CsNbO3 [P4mm]
functional: GGA-PBEsol
bulk modulus K: 69 GPa

VMoTaO6 [P42nm]
functional: MACE-MPA-0 (machine-learned potential)
remark: not the ground state
bulk modulus K: 212 GPa

In4NP2Sb [P3m1]
functional: PET-OMat-S (machine-learned potential)
bulk modulus K: 54 GPa

Au4SnPbSb4 [C2/m]
functional: PET-OMAD-S (machine-learned potential)
bulk modulus K: 75 GPa

ScHfTi2O4 [P2/m]
functional: GGA-PBEsol
bulk modulus K: 226 GPa

BaSr3Ga4Si4 [P-6m2]
functional: GGA-PBEsol
bulk modulus K: 57 GPa

TaNiCuZn [F-43m]
functional: GGA-PBEsol
bulk modulus K: 196 GPa

Hg5S2SeTe2 [I-4m2]
functional: Stillinger-Weber (force field)
bulk modulus K: 51 GPa

SrScIn [P4/nmm]
functional: GGA-PBEsol
bulk modulus K: 36 GPa

MoPd3 [Pmmn]
functional: GGA-PBEsol
bulk modulus K: 242 GPa

ordered NaHf1.5Zr0.5N3 [Cm]
functional: GGA-PBEsol
bulk modulus K: 142 GPa

KIn2 [Imma]
functional: HSE
bulk modulus K: 23 GPa